When surface reaction Rh(CF3C(O)CC(CF3)O)(CO)2* = Rh(CO)2* + CF3C(O)CC(CF3)O* at Rh(111) is calculated with rev-vdW-DF2 (remark: this method missed its lab check; the saddle has no imaginary mode on a rigid slab; the barrier may be far too high, as the path may not begin at the reactant's lowest pose), the E_a from the adsorbed reactant is 0.34 eV.